DFT results

PdPtGeSi in #31; GGA-PBEsol; density of states within about 0.4 eV of the Fermi level 0.258 states/eV per atom; energy of mixing from Pt2GeSi and Pd2GeSi in the Pmn21 structure -6.261 meV/atom
NbWS2Se2 in P3m1; GGA-PBEsol; density of states within about 0.4 eV of the Fermi level 0.385 states/eV per atom